| Crystal | Space group | Case | Functional | Vacuum work function [eV] |
|---|---|---|---|---|
| La3RhAg2In3 | P-62m | (10-10) surface plane, slab thickness = 19.5 Å | DFT (PBEsol) | 2.85 |
| Ta4Cr | I4/m | (100) surface plane, slab thickness = 7.2 Å | r²SCAN+rVV10 | 4.09 |
| ZrSnTe4 | Imma | (110) surface plane, slab thickness = 5.6 Å | DFT (PBEsol) | 4.87 |
| WIr2In | P4/mmm | (110) surface plane, slab thickness = 12.1 Å | DFT (PBEsol) | 4.69 |